Mn on In's site in ZnInGaO4 in R3m (ordered model, charge +1, 3 unpaired electrons) was studied in PBEsol (remark: its small supercell probably lowers the symmetry), where its minimum principal value of the onsite force-constant tensor Φ_ii of the manganese atom equals 17.6 eV/Å², its on-site IFC of Mn (intermediate axis) equals 22.1 eV/Å² and its largest eigenvalue of the on-site force-constant matrix of Mn equals 22.1 eV/Å².